We ran r2SCAN on Cs2Cu7Se6 (space group No. 155) and found that its formation energy from the elements is -0.50 eV atom⁻¹.

When TcFeAl4 (space group F222) is calculated with r2SCAN, the formation energy from the elements is -0.35 eV atom⁻¹.

When Mg4Rh4Ir4Si8H (space group No. 42) (non-spin-polarized) is calculated with r2SCAN, the formation energy from the elements is -0.66 eV atom⁻¹.

When Li2SrGe (space group No. 59) is calculated with PBE, the formation energy from the elements is -0.43 eV atom⁻¹.

When Na4Mg3Sb2O10 (space group No. 1) is calculated with r2SCAN, the formation energy from the elements is -2.16 eV atom⁻¹.

In the lab, CdBr2 (R-3m) shows a formation enthalpy of -316.2 kJ/mol (C19, 298.15 K). We ran r2SCAN+rVV10 on CdCl2-type cadmium bromide and found that its formation energy from the elements is -1.05 eV atom⁻¹.

When Ti5Ta2C2N6 (space group No. 12) is calculated with r2SCAN, the formation energy from the elements is -1.49 eV atom⁻¹.

When AcIr3In2 (space group No. 191) is calculated with PBE, the formation energy from the elements is -0.27 eV atom⁻¹.

We ran r2SCAN on La2Cu2Pb (space group P4/mbm) and found that its formation energy from the elements is -0.40 eV atom⁻¹.

When SiTe (space group R-3m) is calculated with r2SCAN+D4, the formation energy from the elements is 0.06 eV atom⁻¹.

When La2LuO4I (space group No. 123) is calculated with r2SCAN+rVV10, the formation energy from the elements is -3.42 eV atom⁻¹.

We ran r2SCAN on CsRbIrGe (space group No. 156) and found that its formation energy from the elements is 0.06 eV atom⁻¹.